Simulation summary

Compound & Symmetry & Case & Method & Frequency below which heat is carried (50%) [cm-1] & Frequency below which heat is carried (90%) [cm-1] \\
\hline
monoclinic LaTaO4 & P21/c & at 300 K & r²SCAN & 67 & 289 \\
LaZn$_{3}$As$_{3}$ & Pnma & for T = 300 K & r²SCAN & 38 & 96 \\
Gd$_{2}$SnI$_{2}$ & P$\bar{3}$m1 & for T = 600 K & r2SCAN+rVV10 & 37 & 91 \\
Ga$_{2}$Se$_{3}$ (gallium(III) selenide) & I4$_{1}$md & for T = 300 K & r2SCAN+rVV10 & 26 & 128 \\
BaSrAgSb & F$\bar{4}$3m & for T = 300 K & r2SCAN+rVV10 & 39 & 93 \\
Zn$_{3}$B$_{7}$O$_{13}$F boracite & - & for T = 600 K & r²SCAN & 75 & 527 \\
Na$_{2}$MgCl$_{4}$ & Pbam & for T = 300 K & r²SCAN & 61 & 189 \\
TaO2 & Pbca & at 300 K & r²SCAN & 66 & 196 \\
CeSF (cerium fluorosulfide) & P4/nmm & for T = 300 K & r²SCAN & 66 & 192 \\
L12 NbRu$_{3}$ & Pm$\bar{3}$m & for T = 600 K & r²SCAN & 129 & 169 \\
MnIn2SeS3 & P1 & at 600 K & r2SCAN+rVV10 & 34 & 61 \\
Ba$_{3}$CaSi$_{2}$ & Ibam & for T = 300 K & r²SCAN & 33 & 139 \\
BiGaSeO$_{6}$ & P$\bar{3}$1c & for T = 600 K & r²SCAN & 63 & 322 \\
SrNi$_{2}$F$_{6}$ & P$\bar{3}$1m & for T = 300 K & r2SCAN+U & 57 & 138 \\
CdSe (cadmium selenide) & R3m & for T = 300 K & r2SCAN+rVV10 & 29 & 75 \\
Sr$_{3}$Ni$_{2}$O$_{5}$ & Immm & for T = 600 K & r2SCAN+U & 80 & 257 \\
Ba$_{2}$MnTaO$_{6}$ & I4/mmm & for T = 600 K & r2SCAN+U & 74 & 303 \\
CaZn$_{2}$As$_{2}$ & P$\bar{3}$m1 & for T = 300 K & r²SCAN & 51 & 152 \\
InAl$_{3}$N$_{4}$ & Cm & for T = 300 K & r²SCAN & 91 & 304 \\
Pb$_{2}$HgO$_{2}$I$_{2}$ & C2/m & for T = 300 K & r2SCAN+rVV10 & 36 & 86 \\
NiPt2Se6 & C2/m & at 600 K & r2SCAN+rVV10 & 51 & 101 \\
Mg$_{9}$Si$_{5}$ & P6$_{3}$/m & for T = 600 K & r²SCAN & 60 & 202 \\
Ca2CdP2 & Cmc21 & at 600 K & r²SCAN & 42 & 160 \\
Co2O(PO4) & C2/c & at 300 K & r2SCAN+U & 85 & 224 \\
CdBeS$_{2}$ & Pna2$_{1}$ & for T = 300 K & r²SCAN & 38 & 72 \\
CaBe$_{2}$P$_{2}$ & P$\bar{3}$m1 & for T = 300 K & r²SCAN & 145 & 263 \\
TlAcI & R$\bar{3}$m & for T = 300 K & r2SCAN+rVV10 & 27 & 85 \\
LaSc$_{3}$S$_{6}$ & P2$_{1}$/m & for T = 600 K & r²SCAN & 59 & 167 \\
Zr$_{3}$Pd$_{4}$Bi$_{2}$Sb$_{2}$ & I$\bar{4}$2m & for T = 600 K & r²SCAN & 36 & 80 \\
Ba$_{2}$InO$_{3}$Cl & P4/nmm & for T = 300 K & r²SCAN & 48 & 280 \\
MgV2O6 & C2/c & at 300 K & r²SCAN & 77 & 571 \\
SrMnSbO6 & P312 & at 600 K & r2SCAN+U & 62 & 158 \\